Computed values

When C6H7BrN2O3Pb (P21/c) is calculated with r²SCAN+rVV10, the calculated band gap is 2.20 eV.
When Rh2VTe6 (C2/m) is calculated with r²SCAN+rVV10, the log moment slope with log volume is 0.41 and the hydrostatic bulk modulus is 35.7 GPa.